Computed values

cadmium tantalum oxide (CdTa2O6) in No. 12; DD-r2SCANH; theoretical bandgap energy: 6.4 eV